First-principles data

At the DFT-PBEsol level, W2IrRh3Al2 (space group Cmmm) shows a bulk modulus of 273 GPa.

At the BEEF-vdW level, HfZrNi2Au (space group Cmmm) (+1% biaxial strain in the (001) plane) shows a strain energy of 2.063 meV/atom and a mean in-plane normal stress in the tension-positive convention of 1.994 GPa.

According to DFT-r2SCAN, intermetallic SnPd2Cu (space group P4/mmm) has a single-crystal elastic constant C13 of 138.6 GPa, a single-crystal elastic constant C33 of 203.7 GPa, a single-crystal elastic constant C44 of 62.24 GPa, a ν_H of 0.357, a longitudinal wave speed c_L in a polycrystal of 4.559 km s⁻¹ and a transverse elastic wave velocity in the polycrystal of 2.148 km s⁻¹.

At the DFT-r2SCAN level, CoPt3Ni2Si3 (cobalt platinum nickel silicide) (space group Imm2) shows a longest Ni–neighbour distance in the first coordination sphere of 2.872 angstrom.

According to DFT-r2SCAN, CsNa2NbO4 (cesium sodium niobium oxide) (space group I-42m) (remark: doubtful) has a harmonic average of the effective mass of holes over crystal directions of 2.507 m_e.

According to DFT-HSE06, Sr4GeSeBr2 (space group P2/m) (on the lattice of Sr4GeSeI2) has an onset energy of strong light absorption (abs. coeff. 10/μm) of 1.761 eV, a reflectivity R(λ = 589 nm) of 24.34 %, an index of refraction n for 589 nm light of 2.671, a k (589 nm) of 0.802, an index of refraction n for 193 nm light of 1.776 and a k (193 nm) of 0.977.

At the rVV10 level, Ga3PAs2 (space group Immm) (on the lattice of In3PAs2) shows a DOS near E_F (about ±0.2 eV) of 0.710 states/eV per atom.

At the DFT-HSE06 level, BiTe (bismuth telluride) (space group Fm-3m) (-1.5% equibiaxial strain in (001)) shows a calculated band gap of 0.00 eV.

At the DFT-PBEsol level, Sr2CdZnO2S2 (space group P3m1) shows a bulk modulus of 67 GPa.

At the PBE0 level, C6N6Se3 (space group P2_1) (at p = 2 GPa) shows a calculated direct gap E_g,dir of 2.061 eV.

At the MACE-MPA-0 (machine-learned potential) level, SrHfSb2O8 (space group P-3m1) shows an E_f of -2.18 eV per atom.

According to DFT (LDA), Mg3SiO (space group Pm-3m) has an E_f of -1.16 eV per atom.